Calculated properties

| compound | space group | method | result |
|---|---|---|---|
| Y<sub>2</sub>Fe<sub>7</sub>B<sub>3</sub> | P6/mmm | r2SCAN | average partial charge on yttrium by Bader partitioning 1.61 e; average partial charge on iron by Bader partitioning -0.06 e; average partial charge on boron by Bader partitioning -0.92 e |
| Ca<sub>3</sub>Ge<sub>2</sub>N<sub>2</sub> | P2<sub>1</sub>/m | r2SCAN | average partial charge on calcium by Bader partitioning 1.43 e; average partial charge on germanium by Bader partitioning -0.33 e; average partial charge on nitrogen by Bader partitioning -1.83 e |